compound	symmetry	functional	bulk modulus B0 [GPa]
Cd2Zn4STe4Se	Cm, no. 8	Stillinger-Weber (force field)	60
Ti3RhPt2	P4/mmm, no. 123	r2SCAN	209
ordered YAgSTe0.5Se0.5	P1, no. 1	MACE-MPA-0+D3(BJ) (machine-learned potential)	60
Nb4MoNi	P4/mmm, no. 123	PBEsol	204
ZnBi2O6	P-31m, no. 162	PBEsol	116
YIr3B2	P6/mmm, no. 191	BEEF-vdW	241
ordered Sc5Ag4Sn0.5Si0.5	I4/mmm, no. 139	PET-MAD-S 1.6 (machine-learned potential)	77
W2Mo2Ru10AgIr	Imm2, no. 44	SevenNet-0 (machine-learned potential)	291
NbRhNi	Amm2, no. 38	MACE-MPA-0 (machine-learned potential)	207
BeZnTe2	P3m1, no. 156	PBEsol	54
Sr2PdAg	Fm-3m, no. 225	PET-MAD-S 1.6 (machine-learned potential)	42
Ca2Sr6NiPd	Amm2, no. 38	HSE06	16
Ni2GaP	P21/c, no. 14	MACE-MPA-0 (machine-learned potential)	127
NaLiRaSnSe4	I-4, no. 82	PBEsol	31
Sc2HfIr3	P4/mmm, no. 123	PET-OMAD-S (machine-learned potential)	171
BaNiSnGe2	I4mm	PBEsol	75